DFT results

Task: estimate the r²SCAN result for MnNi₆Pt₅(010) (No. 65) (11.2 Å thick film).
Answer: N(E) within ~0.2 eV of E_F 1.012 states/eV per atom, spin polarization near E_F -61.24 % and largest on-site spin moment 3.846 μB

Task: estimate the SOGGA result for CrFeMnNi₅ (No. 71) (remark: doubtful).
Answer: net spin moment 0.69 Bohr magnetons per atom

Task: estimate the r²SCAN result for a neutral vacancy on the lithium sublattice in Cs₂LiO₄P (No. 36) (32-atom supercell).
Answer: total magnetic moment per cell 1 μB and largest on-site spin moment 0.176 μB

Q: What does AM05 give for Ca substituting for Sr (next to 12 Rh and 6 Zn) in Sr2Rh5Zn5 (Pmmm) (1 in 4)?
A: The N(E) within ~0.4 eV of E_F is 0.630 states/eV per atom.

Q: What does HISS give for VMoRu6 (Amm2) (remark: doubtful: it includes the strain energy of another functional's geometry)?
A: The excess enthalpy over a mechanical mixture of P63/mmc VRu₃ and P63/mmc MoRu₃ is 17.01 meV per atom.

Q: What does optB86b-vdW give for neutral interstitial hydrogen in C₂IrU₂ (No. 139) (25-atom supercell)?
A: The N(E) within ~0.4 eV of E_F is 1.527 states/eV per atom, the spin polarization near E_F is 39.55 %, the total magnetic moment per cell is 8.161 μB and the largest on-site spin moment is 0.977 μB.

Task: estimate the PBEsol+DMFT result for oxygen at the nitrogen position (site 2 of 4) in C₃N₄Nb₄Ta₃ (No. 156) (25% O doping).
Answer: largest long-lived d-shell local moment in the paramagnetic state 0.123 μB and largest instantaneous d-electron local moment 1.626 μB

Q: What does SOGGA give for Al₂Au₈Zn(100) (No. 2) (9.0 Å thick film) (remark: doubtful: the cells may differ in a second way, such as a distortion that only some of them made, so their differences needn't come from the stated change)?
A: The work function φ is 4.68 eV.

Task: estimate the r2SCAN+rVV10 result for nickel at the aluminum position in AlPd₂Pt (No. 69) (1/8 substitution) (remark: doubtful: it includes the strain energy of another functional's geometry).
Answer: ΔE_sub 3.01 eV

Q: What does GGA-PBEsol give for GeO₂(001) (No. 12) (19.6 Å thick film)?
A: The ionization potential is 8.28 eV.

Task: estimate the r²SCAN result for Zr substituting for Hf in HfMoCr4 (F-43m) (1 in 4).
Answer: lattice parameter a 6.915 Å, average distance from the dopant site to its 16 nearest neighbors 2.908 Å and volume change per atom 0.307 %

Task: estimate the GGA-PBEsol result for a neutral vacancy on the arsenic sublattice in As₆Rh₇Yb₄ (No. 229) (34-site supercell, all Δμ = 0 relative to the elemental phases) (remark: doubtful).
Answer: formation enthalpy 2.55 eV

Task: estimate the GGA-PBEsol result for a neutral vacancy on the yttrium sublattice in In₅PdY₃ (No. 157) (27-site supercell, all Δμ = 0 relative to the elemental phases).
Answer: formation enthalpy 3.10 eV

Task: estimate the PET-OMat-S (machine-learned potential) result for neutral interstitial hydrogen in Ca₂MnPd₉ (No. 123) (24-site supercell, all Δμ = 0 relative to the elemental phases).
Answer: formation enthalpy -0.58 eV

Q: What does r2SCAN+D3(BJ) give for AlLa₆LuO₂ (No. 51)?
A: The formation energy from the elements is -1.34 eV per atom.

Task: estimate the GGA-PBEsol result for Cl₆Rb₂Re(111) (No. 225) (23.0 Å thick film) (remark: not the ground state).
Answer: largest on-site spin moment 1.916 μB

Task: estimate the GGA-PBEsol result for FFrO₂Se(010) (No. 11) (9.9 Å thick film).
Answer: surface energy σ 0.18 J m-2

Q: What does HSE give for AlTa₂W₅ (No. 6)?
A: The formation energy from the elements is -0.02 eV per atom.

Q: What does r²SCAN give for Ag₂MgS₄Si (No. 42)?
A: The average volume per atom is 21.6 Å^3/atom.

Task: estimate the GGA-PBEsol result for a (100) film of Sc2Co2Zn (about 10 Å thick (on the ordered crystal's own axes), with Fe for the outermost Co).
Answer: net spin moment 0.20 Bohr magnetons per atom

Q: What does r²SCAN give for the (010) surface of Y2IrSi2 (C2/m) (6.3 Å film)?
A: The surface energy σ is 1.81 J m-2.

Task: estimate the r²SCAN result for the (110) surface of Cs2NaTiBr6 (Fm-3m) (15.4 Å film).
Answer: ionization potential 4.80 eV

Q: What does GGA-PBEsol give for SrAg2GaSn (I4mm)?
A: The N(E) within ~0.4 eV of E_F is 0.428 states/eV per atom.

Task: estimate the HISS result for BGa₂P₃(112̄0) (No. 156) (7.3 Å thick film).
Answer: calculated lowest direct band-gap energy E_dir 2.071 eV